Calculated properties

| Crystal | Case | Method | Remark | Result |
|---|---|---|---|---|
| YF3(010) | reaction YCl* + F* + SiCl4(g) → YCl2* + SiFCl3(g) at a top Y atom (originally bonded to 8 F), A = 1.66 nm² per surface cell | HSE06-D3(BJ)//r²SCAN+rVV10 | not checked against measurements | ligand uptake energy (negative = exothermic) -0.43 eV |
| layer-ordered wurtzite ZnO with Mg on 50% of cation sites, filling one basal plane after the next adjacent one | supercell of Zn24Mg24O48, σij = 0 for all components | DFT-r2SCAN | not checked against measurements | squared thickness-mode coupling factor k_t² 15.7 % |
| reaction of Si(NH2)2F-NH2 (SiN cluster model) with liquid water to break the Si-N bond | 3 additional explicit water molecules, pure water, associative mechanism | r²SCAN-D4/SMD//B3LYP-D4 | this method missed its lab check | Gibbs free energy of association of the separated reactants into the reactant complex at 25 °C 11.7 kJ/mol; Gibbs free energy of the first transition state (Si-O bond formation) relative to the separated reactants at 25 °C 35.7 kJ/mol; relative Gibbs energy of intermediate 1 (adduct, 25 °C, separated reactants = 0) 33.3 kJ/mol; ΔG‡ of TS2 (3 H transfers) measured from the separated reactants at 25 °C 41.9 kJ/mol; ΔG(separated reactants → adduct Int2) at 25 °C -33.0 kJ/mol; G_rel of the 3rd TS (Si-N bond-breaking step, T = 25 °C, zero at isolated reactants) -9.0 kJ/mol |
| F-loss channel forming ZrF3(NH3)⁻ in DEA to gaseous ZrF4(NH3) | - | B2GP-PLYP-D3(BJ)//ωB97X-D3(BJ) | not checked against measurements | thermochemical threshold Eth(0 K) 6.21 eV |
| amorphous InGaZnO4 | O atom (neighbours Ga at 1.85 Å (which has 4 O), In at 2.15 Å (6 O), In at 2.37 Å (4 O), In at 2.44 Å (4 O); 3.06 Å from the defect) at an O vacancy (charge 0; the missing O was bonded to 2 In and 1 Zn; nearest metals In at 1.7 Å, In at 2.0 Å, Zn at 2.6 Å, Ga at 3.4 Å and Ga at 3.7 Å) | DFT-r2SCAN | not checked against measurements; a learned potential made the glass; with the core hole its sign may differ | initial-state O 1s binding energy relative to the average for oxygen in the defect-free film -0.39 eV; initial-state O 1s core-level binding energy shift relative to the same atom in the defect-free structure -0.51 eV |
| gaseous Fe(C4H6)(CO) | name: (butadiene)(carbonyl)iron | ωB97X-D3(BJ) | - | Hirshfeld charge on Fe 0.18 e; Hirshfeld charge on the butadiene ligand -0.12 e; charge on the carbonyl ligand from Hirshfeld population analysis -0.05 e; Hirshfeld spin density on Fe 2.27; Hirshfeld spin population on the butadiene ligand -0.22; Hirshfeld fragment spin population ρ_spin of the carbonyl ligand -0.05 |
| the aqueous reaction HF + SiCl(OH)(OSiH3)2 → HCl + SiF(OH)(OSiH3)2 | undissociated molecules at 1 mol/L in pure water, no explicit solvent | ωB97M-V/SMD//B3LYP-D4 | checked against only a few measurements; the continuum hydrates HF too weakly | Gibbs free energy of reaction at 25 °C -44.0 kJ/mol; ΔE_elec of reaction -39.0 kJ/mol |
| molecular O2 trapped interstitially in an amorphous In/Ga/Zn oxide, In:Ga:Zn = 2:3:1 | site beside a cavity, triplet O2 when q = 0, no metal–O bond at either end | HISS | a learned potential made the glass; not checked against measurements, and a related check on crystals missed; one site in one model | correlation energy U including structural relaxation -0.86 eV |
| acid hydrolysis of the Si–N bond in the silicon nitride cluster model Si(NHSiH3)(OH)2-NHSiH3 by H3O⁺ in aqueous solution | 3 added explicit waters, c(etchant) = 1 mol/L, along the associative path | ωB97M-V/C-PCM//B3LYP-D4 | this method missed its lab check; ωB97M-V's Si-N barriers are far below those from measured etch rates | Gibbs free energy barrier at 25 °C (largest rise from the reactants or any preceding minimum) 47.9 kJ/mol; log10 k (Eyring, per bond, k in s⁻¹, 25 °C, 1 M etchant) 4.4 |
| the reaction SiH2OCH(CH2N(CH3)2)(CH3)* → dmap* + SiH2* on Si-terminated NiSi2(111) | dmap: 1-dimethylamino-2-propoxide | harmonic transition-state theory on rev-vdW-DF2 | this method missed its lab check on barriers | 200 °C forward rate constant, log10(k/s⁻¹) 5.7; 300 °C forward rate constant, log10(k/s⁻¹) 7.1; 400 °C forward rate constant, log10(k/s⁻¹) 8.1; common logarithm of the rate constant of the back reaction in s⁻¹ per site, at 300 °C and unit coverages 6.6 |
| gas-phase dissociative ionization e⁻ + SnMeCl → SnMe⁺ + Cl + 2 e⁻ | - | B2GP-PLYP-D3(BJ)//ωB97X-D3(BJ) | not checked against measurements | thermochemical threshold Eth(0 K) 10.70 eV |
| clean TiN(100) | reaction Ru(EtCp)(dmpd) → Ru(dmpd)* + EtCp* (Ru(EtCp)(dmpd) = (2,4-dimethylpentadienyl)(ethylcyclopentadienyl)ruthenium), supercell area 1.16 nm², p_gas = 10 Pa | transition-state theory on r²SCAN+rVV10 | this method missed its lab check on sticking probabilities; a higher saddle may lie on the way; a lower path may exist; crowded by its periodic images; the product can fall back, so it assumes a further step that takes 1 s; with estimated vibrations | log10 of the net turnover frequency in s⁻¹ at 150 °C, neglecting competing reactions -3.9; log10 of the net turnover frequency in s⁻¹ at 250 °C, neglecting competing reactions -5.0; log10 of the net turnover frequency in s⁻¹ at 350 °C, neglecting competing reactions -6.4; log10 of the net turnover frequency in s⁻¹ at 450 °C, neglecting competing reactions -7.3 |
| Ta-doped 2H-MoTe2 (P63/mmc, 12.5% of Mo sites substituted, 1.6×10²¹ cm⁻³) | bulk layered host at its undoped r2SCAN+rVV10 lattice constants, regularly spaced neutral dopants, without spin-orbit effects | r²SCAN on r²SCAN+rVV10 geometries | the same calculation in HSE06 missed its lab check | optical effective mass of the undoped host at the same hole concentration in the rigid-band approximation 1.42 m_0; rigid-band unscreened plasma energy of the pristine host at equal hole density 1.25 eV |
| bare (110) face of tungsten | reaction [CH2O]* + Mo(NtBu)2(NMe2)2 → NMe2* + [CH2O]Mo(NtBu)2(NMe2)* (Mo(NtBu)2(NMe2)2 = bis(tert-butylimido)bis(dimethylamido)molybdenum) at a full inhibitor layer of trimethoxy(propyl)silane (bound by Si(nPr)(OMe)3 → SiC5H13O2* + CH2O* + ½ H2; 2.0 per nm²), slab cell with a surface area of 1.48 nm² | r²SCAN+rVV10 | not checked against measurements | energy of the adsorbed products relative to the separated reactants 1.04 eV |
| polar orthorhombic (Pca21) ZrO2 with Ga on 6.25% of the cation sites and Ta on 6.25% of the cation sites | stress-free, one quasi-random Zr28Ga2Ta2O64 cell | r²SCAN+rVV10 | not checked against measurements | isotropic aggregate bulk modulus, (KV + KR)/2 193 GPa; G_VRH 100 GPa |
| gaseous GaCl3(OMe2)⁻ | doublet, in loosely held pieces, anion of: trichloro(dimethyl ether)gallium | ωB97X-D3(BJ) | - | minimum interatomic separation between Ga and Cl 2.252 Å; d(Ga–O) 5.048 Å |
| gas-phase conversion of SiHCl3 to SiHCl2N(CH3)2 via protonolysis by HN(CH3)2 with release of HCl | - | ωB97X-D3(BJ) | - | entropy of reaction at 298 K and 1 bar -9.0 J/(mol K); zero-point vibrational energy contribution to the heat of reaction -11.4 kJ/mol |
| amorphous indium zinc oxide with an atomic In:Zn ratio of 1:3 | In atom (bonded to 5 O; 3.13 Å from the defect) at interstitial H (charge +1; as a hydroxyl; nearest metals Zn at 2.4 Å, Zn at 2.5 Å, Zn at 2.6 Å, In at 2.7 Å and Zn at 2.8 Å) | DFT-r2SCAN | not checked against measurements; a learned potential made the glass; includes a lasting rearrangement of the glass; without the cell's charged background, about 0.2 eV higher per unit of positive charge; with the core hole its sign may differ | initial-state In 1s binding energy relative to the average for indium in the defect-free film 0.21 eV; initial-state In 1s core-level binding energy shift relative to the same atom in the defect-free structure -0.01 eV |
| two-atom system of uncharged Se and Ru in free space | lowest-lying state found, unrestricted orbitals | scalar-relativistic Hartree-Fock | unlike r2SCAN's | net unpaired electron count at an internuclear distance of 1 Å 4; net unpaired electron count at an internuclear distance of 1.3 Å 2; net unpaired electron count at an internuclear distance of 1.4 Å 4; net unpaired electron count at an internuclear distance of 1.5 Å 4; net unpaired electron count at an internuclear distance of 1.6 Å 4 |
| a free-standing (011) film of 8 cation layers cut from monoclinic (P21/c) HfO2 | with 3 HF taken up on each face per 37 Å² cell | r²SCAN+rVV10 | not checked against measurements | mean cation–anion bond length in cation layer 1 (numbered from the surface, average of the two faces) 2.096 Å; mean cation–anion bond length in cation layer 2 (numbered from the surface, average of the two faces) 2.111 Å; mean cation–anion bond length in cation layer 3 (numbered from the surface, average of the two faces) 2.122 Å; mean cation–anion bond length in cation layer 4 (numbered from the surface, average of the two faces) 2.119 Å |
| loss of neutral NH2 from gas-phase Cu(NH2)⁺ to give Cu⁺ | - | ωB97M-V//ωB97X-D3(BJ) | not checked against measurements | dissociation energy (T = 0 K) 2.39 eV |
| bare Co(0001) | ordered monolayer of the phosphonic acid C4H11O3P (R-PO(OH)2 → RPO3* + H2, R = butyl), 3.17 molecules per nm², 1 per cell | BEEF-vdW on rev-vdW-DF2 geometries | not checked against measurements | average reaction energy per adsorbate (uncoated surface and gas as reference, negative = favourable) -1.03 eV; bare-substrate work function 5.14 eV |
| appearance of F⁺ from gaseous ReOF3 under electron impact (co-products: ReOF2 + 2 e⁻) | - | B2GP-PLYP-D3(BJ)//ωB97X-D3(BJ) | not checked against measurements | thermochemical threshold Eth(0 K) 21.40 eV |
| NH2NH(ads) → NHNH(ads) + H(ads) on Rh(111) at a F precoverage of 11.9 nm⁻² | lateral cell area: 1.01 nm² | optB88-vdW//rev-vdW-DF2 | the same calculation in rev-vdW-DF2 missed its lab check on clean surfaces' barriers; the barrier may be too high, as the path starts above the reactants' lowest state | forward activation barrier from the adsorbed reactant 2.93 eV; reverse barrier height, Eb,rev, from products at infinite separation on the surface 1.60 eV; ΔΔE_TS (covered − clean, each vs. gas phase) 0.99 eV |